DFT results

[ωB97M-V//ωB97X-D3(BJ)] gas-phase protolysis Pt(MeCp)(CH3)2(NH2) + NH3 → Pt(MeCp)(CH3)(NH2)2 + CH4: Eckart tunneling correction factor for the highest transition state at 100 °C = 5.5, Eckart tunneling correction factor for the highest transition state at 200 °C = 2.5, Eckart tunneling correction factor for the highest transition state at 300 °C = 1.8, Eckart tunneling correction factor for the highest transition state at 400 °C = 1.5
[ωB97M-V//ωB97X-D3(BJ)] the gas-phase ligand exchange Ti(CH3)Cl3 + SiH(CH3)3 → TiHCl3 + Si(CH3)4: Eckart tunneling correction factor for the highest transition state at 100 °C = 1, Eckart tunneling correction factor for the highest transition state at 200 °C = 1, Eckart tunneling correction factor for the highest transition state at 300 °C = 1, Eckart tunneling correction factor for the highest transition state at 400 °C = 1
[ωB97M-V//ωB97X-D3(BJ)] gas-phase insertion MoHCp(CO)3 + SiH2 → Mo(SiH3)Cp(CO)3: Eckart tunneling correction factor for the highest transition state at 100 °C = 1, Eckart tunneling correction factor for the highest transition state at 200 °C = 1, Eckart tunneling correction factor for the highest transition state at 300 °C = 1, Eckart tunneling correction factor for the highest transition state at 400 °C = 1
[ωB97M-V//ωB97X-D3(BJ)] protolysis of Al(CH3CH(CH3)O)(CH3)(NH2) by NH3 in the gas phase, giving Al(CH3CH(CH3)O)(NH2)2 and CH4: Eckart tunneling correction factor for the highest transition state at 100 °C = 5, Eckart tunneling correction factor for the highest transition state at 200 °C = 2.6, Eckart tunneling correction factor for the highest transition state at 300 °C = 1.9, Eckart tunneling correction factor for the highest transition state at 400 °C = 1.6
[ωB97M-V//ωB97X-D3(BJ)] the gas-phase ligand exchange Sn(CH3)4 + BH3 → SnH(CH3)3 + BH2CH3: Eckart tunneling correction factor for the highest transition state at 100 °C = 1.1, Eckart tunneling correction factor for the highest transition state at 200 °C = 1, Eckart tunneling correction factor for the highest transition state at 300 °C = 1, Eckart tunneling correction factor for the highest transition state at 400 °C = 1
[ωB97M-V//ωB97X-D3(BJ)] protonolysis reaction Si(CH3)2(NH2)2(g) + NH3(g) → Si(CH3)(NH2)3(g) + CH4(g): Eckart tunneling correction factor for the highest transition state at 100 °C = 2.5, Eckart tunneling correction factor for the highest transition state at 200 °C = 1.7, Eckart tunneling correction factor for the highest transition state at 300 °C = 1.4, Eckart tunneling correction factor for the highest transition state at 400 °C = 1.3
[ωB97M-V//ωB97X-D3(BJ)] the gas-phase ligand exchange SiH2I2 + Al(N(CH3)2)3 → SiH2IN(CH3)2 + Al(N(CH3)2)2I: Eckart tunneling correction factor for the highest transition state at 100 °C = 1, Eckart tunneling correction factor for the highest transition state at 200 °C = 1, Eckart tunneling correction factor for the highest transition state at 300 °C = 1, Eckart tunneling correction factor for the highest transition state at 400 °C = 1
[ωB97M-V//ωB97X-D3(BJ)] bimolecular gas-phase exchange SiH(CH2CH3)(CH3)2 + Zn(C2H5)2 → SiH(CH2CH3)2(CH3) + Zn(C2H5)(CH3): Eckart tunneling correction factor for the highest transition state at 100 °C = 1, Eckart tunneling correction factor for the highest transition state at 200 °C = 1, Eckart tunneling correction factor for the highest transition state at 300 °C = 1, Eckart tunneling correction factor for the highest transition state at 400 °C = 1